Simulation summary

r2SCAN + SOC gives AgIrS2 [#11] a SOC-induced valence-band spin splitting of 0.00 meV, a linear-in-k valence-band spin-splitting parameter of 0.00 eV Å, an energy separation of the spin-split conduction bands of 0.00 meV and a k-linear conduction-band spin-splitting coefficient of 0.00 eV Å. r2SCAN + SOC gives ZnO [#62] a SOC-induced valence-band spin splitting of 0.00 meV, a linear-in-k valence-band spin-splitting parameter of 0.00 eV Å, an energy separation of the spin-split conduction bands of 0.00 meV and a k-linear conduction-band spin-splitting coefficient of 0.00 eV Å. r2SCAN + SOC gives C7H5FO2 [P21/c] a SOC-induced valence-band spin splitting of 0.00 meV, a linear-in-k valence-band spin-splitting parameter of 0.00 eV Å, an energy separation of the spin-split conduction bands of 0.00 meV and a k-linear conduction-band spin-splitting coefficient of 0.00 eV Å. r2SCAN + SOC gives LaH(CN2) [#11] a SOC-induced valence-band spin splitting of 0.00 meV, a linear-in-k valence-band spin-splitting parameter of 0.00 eV Å, an energy separation of the spin-split conduction bands of 0.00 meV and a k-linear conduction-band spin-splitting coefficient of 0.00 eV Å. r2SCAN + SOC predicts that Ca2ZrO4 [#55] has a SOC-induced valence-band spin splitting of 0.00 meV, a linear-in-k valence-band spin-splitting parameter of 0.00 eV Å, an energy separation of the spin-split conduction bands of 0.00 meV and a k-linear conduction-band spin-splitting coefficient of 0.00 eV Å. r2SCAN + SOC predicts that C10H4ClNO2S2 [#62] has a SOC-induced valence-band spin splitting of 0.00 meV, a linear-in-k valence-band spin-splitting parameter of 0.00 eV Å, an energy separation of the spin-split conduction bands of 0.00 meV and a k-linear conduction-band spin-splitting coefficient of 0.00 eV Å. r2SCAN + SOC gives Sr2MgWN4 [#59] a SOC-induced valence-band spin splitting of 0.00 meV, a linear-in-k valence-band spin-splitting parameter of 0.00 eV Å, an energy separation of the spin-split conduction bands of 0.00 meV and a k-linear conduction-band spin-splitting coefficient of 0.00 eV Å. r2SCAN + SOC predicts that La2Cl3 [C2/m] has a SOC-induced valence-band spin splitting of 0.00 meV, a linear-in-k valence-band spin-splitting parameter of 0.00 eV Å, an energy separation of the spin-split conduction bands of 0.00 meV and a k-linear conduction-band spin-splitting coefficient of 0.00 eV Å. r2SCAN + SOC predicts that TlCdSeCl [#156] has a SOC-induced valence-band spin splitting of 80 meV, an energy separation of the spin-split conduction bands of 10 meV and a k-linear conduction-band spin-splitting coefficient of 0.43 eV Å. r2SCAN + SOC predicts that CdAlRhO4 [P4122] has a SOC-induced valence-band spin splitting of 100 meV and an energy separation of the spin-split conduction bands of 0.00 meV. r2SCAN + SOC predicts that C16H14Cl2N4OZn [#2] has a SOC-induced valence-band spin splitting of 0.00 meV, a linear-in-k valence-band spin-splitting parameter of 0.00 eV Å, an energy separation of the spin-split conduction bands of 0.00 meV and a k-linear conduction-band spin-splitting coefficient of 0.00 eV Å. r2SCAN + SOC gives C5H4CuN3O [#62] a SOC-induced valence-band spin splitting of 0.00 meV, a linear-in-k valence-band spin-splitting parameter of 0.00 eV Å, an energy separation of the spin-split conduction bands of 0.00 meV and a k-linear conduction-band spin-splitting coefficient of 0.00 eV Å. r2SCAN + SOC predicts that Ca2MgSnCl8 [#10] has a SOC-induced valence-band spin splitting of 0.00 meV, a linear-in-k valence-band spin-splitting parameter of 0.00 eV Å, an energy separation of the spin-split conduction bands of 0.00 meV and a k-linear conduction-band spin-splitting coefficient of 0.00 eV Å. r2SCAN + SOC predicts that MgTi2O5 [#4] has a SOC-induced valence-band spin splitting of 0.00 meV and an energy separation of the spin-split conduction bands of 0.00 meV. r2SCAN + SOC predicts that orthorhombic Sr2Si has a SOC-induced valence-band spin splitting of 0.00 meV, a linear-in-k valence-band spin-splitting parameter of 0.00 eV Å, an energy separation of the spin-split conduction bands of 0.00 meV and a k-linear conduction-band spin-splitting coefficient of 0.00 eV Å. r2SCAN + SOC predicts that rhombohedral GaF3 has a SOC-induced valence-band spin splitting of 0.00 meV, a linear-in-k valence-band spin-splitting parameter of 0.00 eV Å, an energy separation of the spin-split conduction bands of 0.00 meV and a k-linear conduction-band spin-splitting coefficient of 0.00 eV Å. r2SCAN + SOC predicts that Mg2GaTaN4 [#31] has a SOC-induced valence-band spin splitting of 2 meV and an energy separation of the spin-split conduction bands of 63 meV. r2SCAN + SOC gives AuSeBr [#62] a SOC-induced valence-band spin splitting of 0.00 meV, a linear-in-k valence-band spin-splitting parameter of 0.00 eV Å, an energy separation of the spin-split conduction bands of 0.00 meV and a k-linear conduction-band spin-splitting coefficient of 0.00 eV Å. r2SCAN + SOC gives TlBi3O4I2 [#38] a SOC-induced valence-band spin splitting of 14 meV, a linear-in-k valence-band spin-splitting parameter of 0.34 eV Å, an energy separation of the spin-split conduction bands of 120 meV and a k-linear conduction-band spin-splitting coefficient of 1.3 eV Å. r2SCAN + SOC gives RbIBr4 [#15] a SOC-induced valence-band spin splitting of 0.00 meV, a linear-in-k valence-band spin-splitting parameter of 0.00 eV Å, an energy separation of the spin-split conduction bands of 0.00 meV and a k-linear conduction-band spin-splitting coefficient of 0.00 eV Å. r2SCAN + SOC gives YInTe3 [#40] a SOC-induced valence-band spin splitting of 4 meV, a linear-in-k valence-band spin-splitting parameter of 0.18 eV Å, an energy separation of the spin-split conduction bands of 16 meV and a k-linear conduction-band spin-splitting coefficient of 0.53 eV Å. r2SCAN + SOC gives C13H13F2NO5 [P-1] a SOC-induced valence-band spin splitting of 0.00 meV, a linear-in-k valence-band spin-splitting parameter of 0.00 eV Å, an energy separation of the spin-split conduction bands of 0.00 meV and a k-linear conduction-band spin-splitting coefficient of 0.00 eV Å. r2SCAN + SOC gives BaIn2P2 [#14] a SOC-induced valence-band spin splitting of 0.00 meV, a linear-in-k valence-band spin-splitting parameter of 0.00 eV Å, an energy separation of the spin-split conduction bands of 0.00 meV and a k-linear conduction-band spin-splitting coefficient of 0.00 eV Å. r2SCAN + SOC predicts that K2PbZrTe4 [P2/m] has a SOC-induced valence-band spin splitting of 0.00 meV, a linear-in-k valence-band spin-splitting parameter of 0.00 eV Å, an energy separation of the spin-split conduction bands of 0.00 meV and a k-linear conduction-band spin-splitting coefficient of 0.00 eV Å. r2SCAN + SOC gives C14H15NO5S [#9] a SOC-induced valence-band spin splitting of 0.00 meV and an energy separation of the spin-split conduction bands of 0.00 meV. r2SCAN + SOC gives BaIn2Si3O10 [P21/m] a SOC-induced valence-band spin splitting of 0.00 meV, a linear-in-k valence-band spin-splitting parameter of 0.00 eV Å, an energy separation of the spin-split conduction bands of 0.00 meV and a k-linear conduction-band spin-splitting coefficient of 0.00 eV Å. r2SCAN + SOC predicts that ScVO4 [#63] has a SOC-induced valence-band spin splitting of 0.00 meV, a linear-in-k valence-band spin-splitting parameter of 0.00 eV Å, an energy separation of the spin-split conduction bands of 0.00 meV and a k-linear conduction-band spin-splitting coefficient of 0.00 eV Å. r2SCAN + SOC predicts that Y4OsBr4 [#15] has a SOC-induced valence-band spin splitting of 0.00 meV, a linear-in-k valence-band spin-splitting parameter of 0.00 eV Å, an energy separation of the spin-split conduction bands of 0.00 meV and a k-linear conduction-band spin-splitting coefficient of 0.00 eV Å. r2SCAN + SOC predicts that FrSb2 [#12] has a SOC-induced valence-band spin splitting of 0.00 meV, a linear-in-k valence-band spin-splitting parameter of 0.00 eV Å, an energy separation of the spin-split conduction bands of 0.00 meV and a k-linear conduction-band spin-splitting coefficient of 0.00 eV Å. r2SCAN + SOC predicts that Na2USn2S6 [#12] has a SOC-induced valence-band spin splitting of 0.00 meV, a linear-in-k valence-band spin-splitting parameter of 0.00 eV Å, an energy separation of the spin-split conduction bands of 0.00 meV and a k-linear conduction-band spin-splitting coefficient of 0.00 eV Å. r2SCAN + SOC predicts that C16H13NO4 [#2] has a SOC-induced valence-band spin splitting of 0.00 meV, a linear-in-k valence-band spin-splitting parameter of 0.00 eV Å, an energy separation of the spin-split conduction bands of 0.00 meV and a k-linear conduction-band spin-splitting coefficient of 0.00 eV Å. r2SCAN + SOC gives TlP4N7 [#31] a SOC-induced valence-band spin splitting of 8 meV, an energy separation of the spin-split conduction bands of 0.00 meV and a k-linear conduction-band spin-splitting coefficient of 0.10 eV Å.